Calculated properties

the gas-phase dissociative ionization e⁻ + BMeI → BMe⁺ + I + 2 e⁻ / B2GP-PLYP-D3(BJ)//ωB97X-D3(BJ) (remark: not checked against measurements) / 0 K thermochemical threshold energy: 11.14 eV
F⁺ fragment ion production via e⁻ + ReF$_6$ → ReF$_5$ + F⁺ + 2e⁻ in the gas phase / B2GP-PLYP-D3(BJ)//ωB97X-D3(BJ) (remark: not checked against measurements) / 0 K thermochemical threshold energy: 21.34 eV
gas-phase dissociative ionization e⁻ + Te(NMe2)2 → Te(NMe2)⁺ + NMe2 + 2 e⁻ / CCSD(T)//ωB97X-D3(BJ) (remark: not checked against measurements) / 0 K thermochemical threshold energy: 9.19 eV
the gas-phase dissociative ionization e⁻ + Nb(SiH3)Cl4 → Nb(SiH3)Cl3 + Cl⁺ + 2 e⁻ / ωB97M-V//ωB97X-D3(BJ) (remark: not checked against measurements) / 0 K thermochemical threshold energy: 16.23 eV
gas-phase dissociative electron attachment e⁻ + SiMe2(NiPr2) → SiMe(NiPr2)⁻ + CH3 / B2GP-PLYP-D3(BJ)//ωB97X-D3(BJ) (remark: not checked against measurements) / 0 K thermochemical threshold energy: 2.23 eV
gas-phase dissociative electron attachment e⁻ + BMeBr → BMe + Br⁻ / r2SCAN-D4//ωB97X-D3(BJ) (remark: not checked against measurements) / 0 K thermochemical threshold energy: 0.44 eV
gas-phase dissociative ionization e⁻ + MoF5(NHMe) → MoF4(NHMe) + F⁺ + 2 e⁻ / B2GP-PLYP-D3(BJ)//ωB97X-D3(BJ) (remark: not checked against measurements) / 0 K thermochemical threshold energy: 20.75 eV
the gas-phase dissociative electron attachment e⁻ + BCl(OEt) → BCl + OEt⁻ / PBE0-D3(BJ)//ωB97X-D3(BJ) (remark: not checked against measurements) / 0 K thermochemical threshold energy: 2.80 eV
the gas-phase ion-pair formation e⁻ + RuHF2 → RuF2⁺ + H⁻ + e⁻ / B2GP-PLYP-D3(BJ)//ωB97X-D3(BJ) (remark: not checked against measurements) / 0 K thermochemical threshold energy: 12.11 eV
gas-phase ion-pair formation e⁻ + TaF5(NHMe2) → TaF4(NHMe2)⁺ + F⁻ + e⁻ / PBE0-D3(BJ)//ωB97X-D3(BJ) (remark: not checked against measurements) / 0 K thermochemical threshold energy: 9.12 eV
dissociative (e,2e) reaction of gas-phase CF leading to F⁺ and atomic C / CCSD(T)//ωB97X-D3(BJ) (remark: not checked against measurements) / 0 K thermochemical threshold energy: 22.93 eV
FeF$_2$⁺ formation from gas-phase FeF$_3$ (e⁻ + FeF$_3$ → FeF$_2$⁺ + F + 2e⁻) / PBE0-D3(BJ)//ωB97X-D3(BJ) (remark: not checked against measurements) / 0 K thermochemical threshold energy: 14.19 eV